Computed values

Task: estimate the r2SCAN+rVV10 result for the (001) surface of La2SnSb2Te2Se (space group P4/nmm).
Answer: surface energy σ 0.28 J m⁻²